DFT results

Formula; Space group; System; Method; Remark; Result
face-centered cubic Ni; -; (111) in-plane biaxial strain of -1.5%, no out-of-plane cell relaxation; MEAM (force field); -; "energy relative to the unstrained cell 7.562 meV/atom; mean in-plane stress, positive in tension -7.718 GPa"
ordered AlAs0.5P0.5; P-4m2; -1.5% strain along the [110] axis, no transverse cell relaxation; GFN1-xTB (tight binding); -; "energy relative to the unstrained cell 1.490 meV/atom; uniaxial stress, positive in tension -1.499 GPa"
Hf1 O4 Sn1; Cmmm; ε_biax = -0.75% in the (001) plane; PET-OMat-S (machine-learned potential); -; "energy relative to the unstrained cell 1.444 meV/atom; mean in-plane stress, positive in tension -2.447 GPa"
delafossite CuTaN2; R-3m; ε_biax = -2.4% in the (0001) plane; DFT-PBEsol; -; "energy relative to the unstrained cell 19.80 meV/atom; mean in-plane stress, positive in tension -10.49 GPa"
In2 N1 P1; Pmc21; +1% uniaxial strain parallel to [100]; DFT-PBEsol; -; "energy relative to the unstrained cell 0.690 meV/atom; uniaxial stress, positive in tension 1.104 GPa"
CsKGe2Br6; Pm; -3% uniaxial strain along [100]; r²SCAN+D3(BJ); -; "energy relative to the unstrained cell 2.305 meV/atom; uniaxial stress, positive in tension -0.694 GPa"
hcp Ag; P63/mmc; ε_biax = +2.4% in the (10-10) plane; DFT (LDA); doubtful; energy relative to the unstrained cell 8.541 meV/atom
In4NPAs2; Cm; +2.4% biaxial strain in the (001) plane; PET-OMAD-S (machine-learned potential); -; "energy relative to the unstrained cell 8.315 meV/atom; mean in-plane stress, positive in tension 2.289 GPa"
ordered Sn0.25Si0.75; P-4m2; ε_biax = +2% in the (110) plane; SevenNet-0 (machine-learned potential); -; "energy relative to the unstrained cell 5.655 meV/atom; mean in-plane stress, positive in tension 1.946 GPa"
WZ GaAs; -; +0.75% uniaxial strain parallel to [0001]; GFN1-xTB (tight binding); -; "energy relative to the unstrained cell 0.456 meV/atom; uniaxial stress, positive in tension 0.797 GPa"
As2 Ga3 P1; Cm; +1% uniaxial strain parallel to [010]; GFN1-xTB (tight binding); -; "energy relative to the unstrained cell 0.559 meV/atom; uniaxial stress, positive in tension 0.783 GPa"
trigonal Se; P3221; +3% uniaxial strain parallel to [11-20]; PET-MAD-S 1.6+D3(BJ) (machine-learned potential); doubtful: it relaxed to a cell whose proportions differ from the given one's by over 8%; "energy relative to the unstrained cell 0.544 meV/atom; uniaxial stress, positive in tension 0.181 GPa"
HT-clinoenstatite MgSiO3; -; +2% uniaxial strain parallel to [001]; DFT-PBE; -; "energy relative to the unstrained cell 2.330 meV/atom; uniaxial stress, positive in tension 3.508 GPa"
graphite (C); P63/mmc; +2% biaxial strain in the (0001) plane; GFN1-xTB (tight binding); -; "energy relative to the unstrained cell 30.23 meV/atom; mean in-plane stress, positive in tension 27.02 GPa"
zinc-blende InP; -; -0.75% uniaxial strain parallel to [110]; Vashishta (force field); -; "energy relative to the unstrained cell 0.373 meV/atom; uniaxial stress, positive in tension -0.632 GPa"
Al1 N6 Sc2 Y3; P3m1; +1.2% uniaxial strain parallel to [11-20]; DFT-PBE; -; "energy relative to the unstrained cell 1.383 meV/atom; uniaxial stress, positive in tension 2.994 GPa"
β-Li3N; P63/mmc; +0.75% biaxial strain in the (10-10) plane; DFT (LDA); -; "energy relative to the unstrained cell 0.300 meV/atom; mean in-plane stress, positive in tension 1.304 GPa"
Al1 Ga1 P1 Sb1; R3m; ε_biax = +1% in the (0001) plane; MACE-MPA-0 (machine-learned potential); -; "energy relative to the unstrained cell 1.974 meV/atom; mean in-plane stress, positive in tension 1.264 GPa"
zinc-blende GaN; F-43m; +2.4% biaxial strain in the (001) plane, other dimensions held; GFN1-xTB (tight binding); -; "energy relative to the unstrained cell 9.682 meV/atom; mean in-plane stress, positive in tension 4.720 GPa"
N4 Ti1 V2 Zr1; P2/m; ε_biax = -2.4% in the (001) plane; MACE-MPA-0 (machine-learned potential); -; "energy relative to the unstrained cell 12.95 meV/atom; mean in-plane stress, positive in tension -9.178 GPa"
TaTi2C2Si; P3m1; +4.5% shear strain between [1-100] and [11-20]; DFT (r2SCAN); -; "energy relative to the unstrained cell 9.141 meV/atom; shear stress 5.442 GPa"
zinc-blende BP; -; ε_biax = -1.2% in the (110) plane; DFT (LDA); -; "energy relative to the unstrained cell 5.339 meV/atom; mean in-plane stress, positive in tension -5.707 GPa"
Nb3 W2; Fmmm; ε_biax = -1% in the (001) plane; MACE-MPA-0 (machine-learned potential); -; "energy relative to the unstrained cell 3.799 meV/atom; mean in-plane stress, positive in tension -3.628 GPa"
Al1 Ni2; P-3m1; +4.5% uniaxial strain parallel to [11-20]; EAM (force field); -; "energy relative to the unstrained cell 10.53 meV/atom; uniaxial stress, positive in tension 7.021 GPa"
Ba2 O6 Sn1 Ti1; P4/mmm; (001) in-plane biaxial strain of -1.5%, no out-of-plane cell relaxation; DFT-PBEsol; doubtful; energy relative to the unstrained cell 8.194 meV/atom
SrHfCu8Ge2; Cmmm; -0.8% biaxial strain in the (010) plane; PET-OMAD-S (machine-learned potential); -; "energy relative to the unstrained cell 1.173 meV/atom; mean in-plane stress, positive in tension -1.662 GPa"
stannite Ag2ZnSnTe4; -; -4.5% strain along the [001] axis, no transverse cell relaxation; MACE-MPA-0 (machine-learned potential); -; "energy relative to the unstrained cell 10.50 meV/atom; uniaxial stress, positive in tension -2.316 GPa"
ordered PbS0.25Se0.75; I4/mmm; +1.5% uniaxial strain parallel to [001]; DFT-PBEsol; -; "energy relative to the unstrained cell 2.427 meV/atom; uniaxial stress, positive in tension 1.852 GPa"
MgCd3Zn2O6; P3m1; +2.25% shear strain between [11-20] and [1-100]; MACE-MPA-0+D3(BJ) (machine-learned potential); -; "energy relative to the unstrained cell 0.598 meV/atom; shear stress 0.601 GPa"
Hf2 O8 Si1 Ti1; I-4m2; -2.4% uniaxial strain parallel to [110]; AM05; -; "energy relative to the unstrained cell 3.288 meV/atom; uniaxial stress, positive in tension -3.591 GPa"
O4 Se2 Ti3; C2; (001) in-plane biaxial strain of +3%, no out-of-plane cell relaxation; PET-OMat-S (machine-learned potential); -; "energy relative to the unstrained cell 10.50 meV/atom; mean in-plane stress, positive in tension 2.232 GPa"
GeSi3; Imm2; +0.5% biaxial strain in the (010) plane; DFT-PBEsol; -; "energy relative to the unstrained cell 0.668 meV/atom; mean in-plane stress, positive in tension 1.049 GPa"